Calculations on a (100) slab of RbCsH2Cl4 (I422) (3.6 Å thick film) with DFT (LDA) yield a VBM depth below vacuum of 7.03 eV.
With DFT-PBEsol, we obtain for Cd3Zn3S2Te2Se2 (Pm) a me* of 0.07 m_0.
Calculations on a (10-10) slab of Zr8Sc (P6/mmm) (22.3 Å thick film) with DFT-PBEsol yield a density of electronic states g(E) within roughly 0.2 eV on either side of the Fermi level of 1.005 states/eV per atom.
With DFT-r2SCAN, we obtain for a (110) slab of Ga3NiRh2 (P4/mmm) (8.5 Å thick film) a work function Φ of 4.81 eV.
With DFT-r2SCAN, we obtain for a (001) film of SnCu3 (thickness ≈ 10 Å, In substituted for the outermost Sn) a work function Φ of 4.35 eV.
With DFT-r2SCAN, we obtain for a (110) slab of Ru3Nb5 (P4/mmm) (4.5 Å thick film) a calculated energy gap of 0.00 eV.
Calculations on In substituting for Bi (In(Bi)) in BiPb3Pt (P42/mnm) (1/8 substitution) with DFT-PBEsol yield a density of electronic states g(E) within roughly 0.4 eV on either side of the Fermi level of 0.411 states/eV per atom.
With SG4, we obtain for a neutral Ag vacancy in La2NiAg (P21/m) (32-atom cell, from the pure elements) (remark: doubtful: it includes the strain energy of another functional's geometry) an E_form of 0.91 eV.